formula & symmetry & case & method & remark & result \\
\hline
amorphous indium gallium zinc oxide with an atomic ratio of In:Ga:Zn = 3:2:1 & - & O atom (neighbours Ga at 1.82 Å (which has 4 O), Zn at 2.05 Å (4 O), Zn at 2.12 Å (5 O), In at 2.18 Å (5 O); 2.57 Å from the defect) at an O vacancy (charge 0; the missing O was bonded to 2 In and 1 Ga; nearest metals In at 1.7 Å, In at 1.8 Å, Ga at 2.4 Å, In at 3.0 Å and Ga at 3.4 Å), broadening of 1 eV, energy axis shifted so the ZnO peak matches experiment & r²SCAN with a full core hole & such values missed their lab check; a learned potential made the glass & O K-edge onset energy (σ = 0.25 Mb) 532.10 eV; E_centroid (O K-edge XAS, 528–548 eV) 538.58 eV; energy of the sole O K-edge XANES peak 536.3 eV \\
amorphous Ga-Zn oxide (Ga:Zn = 1:5) & - & O atom (bonded to 2 Ga and 1 Zn; 3.64 Å from the defect) at an O vacancy with one H 2.3 Å away (charge -1; as H on metal; the missing O was bonded to 2 Ga and 1 Zn; the metals nearest to the vacant site are Ga at 1.6 Å, Ga at 1.8 Å, Zn at 2.5 Å, Zn at 2.9 Å and Zn at 3.3 Å) & HSE06 on r²SCAN geometries & such values missed their lab check; a learned potential made the glass; metals trap two of the electrons, and in HSE06 such forms are almost never as stable as charge +1 & ¹⁷O NMR quadrupolar coupling parameter C_Q 5.29 MHz \\
gaseous MoH2F4 & - & name: tetrafluorodihydridomolybdenum & G0W0@ωB97X-D3(BJ)//ωB97X-D3(BJ) & not checked against measurements & negative of the energy of occupied level 13 relative to vacuum, counted from the highest, degenerate levels grouped 36.9 eV \\
*CH2CO → *CH2C + *O over Ir(100) & - & - & harmonic transition-state theory on optB88-vdW//rev-vdW-DF2 & the same calculation in rev-vdW-DF2 missed its lab check on barriers & log10 k_fwd (s⁻¹) at 200 °C 5.2; log10 k_fwd (s⁻¹) at 300 °C 6.6; log10 k_fwd (s⁻¹) at 400 °C 7.6; log10 of the reverse rate constant in s⁻¹ at 300 °C, per site at unit coverages 7.4; reactive sticking coefficient at 300 °C (log10) 0.0 \\
gaseous Cu(allyl)2 & - & name: bis(allyl)copper & G0W0@ωB97X-D3(BJ)//ωB97X-D3(BJ) & not checked against measurements & negative of the energy of occupied level 1 relative to vacuum, counted from the highest, degenerate levels grouped 6.3 eV; negative of the energy of occupied level 2 relative to vacuum, counted from the highest, degenerate levels grouped 7.2 eV; negative of the energy of occupied level 3 relative to vacuum, counted from the highest, degenerate levels grouped 8.2 eV; negative of the energy of occupied level 4 relative to vacuum, counted from the highest, degenerate levels grouped 9.7 eV; negative of the energy of occupied level 5 relative to vacuum, counted from the highest, degenerate levels grouped 9.7 eV; negative of the energy of occupied level 6 relative to vacuum, counted from the highest, degenerate levels grouped 10.2 eV \\
pristine copper (111) substrate & - & surface Cu atom (bonded to H and 9 Cu, and to Si of the adsorbate; 0.1 Å above the adsorbate-free surface's top heavy atom; one of 2 alike) beside intact adsorbed SiH2Me2, θ = 1.14 nm⁻² & r²SCAN ΔSCF on r²SCAN+rVV10 geometries & its lab check passed, but had no case like this & Cu 2p3/2 core-level binding energy (CLBE, Fermi-level reference, aligned to one measured peak) 933.33 eV; binding energy offset of the copper 2p3/2 photoemission peak from the substrate's own peak 0.53 eV; initial-state term of ΔE_B(Cu 2p3/2) relative to the substrate line 0.75 eV; final-state contribution to the Cu 2p3/2 core-level shift relative to the substrate peak -0.22 eV \\
CH3CH2OH* dissociation to CH2CH2OH* and H* on the Ru(0001) surface at a Cp precoverage of 1.9 nm⁻² & - & 1.59 nm² of surface per periodic cell & RPBE//rev-vdW-DF2 & the reactant is unbound in this method, so this means little & barrier height from the adsorbed reactant to the transition state 1.03 eV \\
reaction Mo((CH3)3CN)2Cl2* → Mo((CH3)3CN)Cl2* + (CH3)3CN* on Mo(110) precovered with 11.4 O per nm² & - & 1.75 nm² of surface per periodic cell & rev-vdW-DF2 & this method missed its lab check on clean surfaces' barriers; the layer rearranges into a higher form than its reference, and a lower one may exist; it may split as it lands; the layer has a lower arrangement that the search missed & barrier height from the adsorbed reactant to the transition state 0.94 eV \\
second transition state in the aqueous cleavage of the Si-O bond of Si(OH)-O at a corner of the cube Si8O12, whose other corners bear H (a cluster model of SiO2) by acid hydrolysis with H3O⁺ & - & 3 further explicit waters, etchant at 1 mol/L, associative path; at this point: 2 H transfers & ωB97M-V/SMD//B3LYP-D4 & - & Si(central)–O(leaving) Wiberg index 0.46; q_IAO(central Si) 1.89 e; IAO charge q(O) of the leaving atom -0.91 e \\
a regular Si-O bond near the interface of amorphous La2O3 on amorphous SiO2 & - & 2.7 Å into the amorphous SiO2 from interface 1, total charge 0, reaction: Si-O + HCl → Si-Cl + H-O & r²SCAN+rVV10 & one path at one site in one model; not checked against measurements & activation energy of the forward reaction 2.91 eV; barrier height for the reverse reaction 3.40 eV; reaction energy, ΔE -0.49 eV \\
reaction Al(Me-amd)(CH3)* → Al(CH3)* + Me-amd* on Al/Cu-terminated η2-CuAl(001) (axes b < c < a) & - & Me-amd: N,N'-dimethylacetamidinate & harmonic transition-state theory on r²SCAN+rVV10//rev-vdW-DF2 & the same calculation in rev-vdW-DF2 missed its lab check on barriers; the saddle has no imaginary mode on a rigid slab & log10 k_fwd (s⁻¹) at 200 °C 1.6; log10 k_fwd (s⁻¹) at 300 °C 3.7; log10 k_fwd (s⁻¹) at 400 °C 5.2; log10 of the reverse rate constant in s⁻¹ at 300 °C, per site at unit coverages 7.8 \\
amorphous indium gallium zinc oxide with an atomic ratio of In:Ga:Zn = 5:1:6 & - & O atom (bonded to 1 In and 2 Ga; 3.23 Å from the defect) at an O vacancy (charge 0; the missing O was bonded to 2 In and 2 Zn; nearest metals In at 1.8 Å, In at 1.9 Å, Zn at 2.0 Å, Zn at 2.6 Å and Ga at 3.7 Å) & r2SCAN meta-GGA & such values missed their lab check; a learned potential made the glass & ¹⁷O NMR quadrupolar coupling parameter C_Q 4.06 MHz; EFG tensor asymmetry 0.34 \\
ring SiF2O(SiH2O)2 (cluster model of strained SiO2), Si-O bond of SiF2-O, hydrolysis in water assisted by H3PO4 & - & 1 M etchant, 3 more waters treated explicitly, associative channel & PBE0-D3(BJ)/SMD//B3LYP-D4 & this method missed its lab check & second-intermediate free energy referenced to the free reactants (adduct, 25 °C) 30.1 kJ mol⁻¹; relative Gibbs energy of TS3 (Si-O scission and H transfer, 25 °C, separated reactants = 0) 30.0 kJ mol⁻¹ \\
the gas-phase protolysis Rh(hfac)(CO)2 + HN(CH3)2 → Rh(N(CH3)2)(CO)2 + Hhfac & - & Hhfac: hexafluoroacetylacetone (enol), hfac: hexafluoroacetylacetonate & collision-limit rate theory on PBE0-D3(BJ)//ωB97X-D3(BJ) & the same calculation in ωB97M-V missed its lab check on rates; no saddle was found, and the real rate may be far lower & log10 of an upper bound on the high-pressure-limit rate coefficient in cm³ molecule⁻¹ s⁻¹ at 100 °C -27.6; log10 of an upper bound on the high-pressure-limit rate coefficient in cm³ molecule⁻¹ s⁻¹ at 200 °C -23.4; log10 of an upper bound on the high-pressure-limit rate coefficient in cm³ molecule⁻¹ s⁻¹ at 300 °C -20.7; log10 of an upper bound on the high-pressure-limit rate coefficient in cm³ molecule⁻¹ s⁻¹ at 400 °C -18.8 \\
Mo3Al & No. 223 & Bi diffusion by exchange with a vacancy, substitutional on the Mo site, paired with V_Mo & r2SCAN meta-GGA & not checked against measurements & E_b(solute–vacancy), with E_b > 0 for attraction 2.34 eV \\
HfF4(100) slab & - & ligand transfer F* + SiI4 → I* + SiFI3, which hands I to a top Hf atom (originally bonded to 6 F), simulation cell with a 1.52 nm² cross-section parallel to the surface & ωB97M-V//r²SCAN+rVV10 & not checked against measurements; the product has a lower form & net reaction energy including product desorption, relative to the separated reactants 0.19 eV; desorption energy (E_des) of the gas-phase product 0.97 eV \\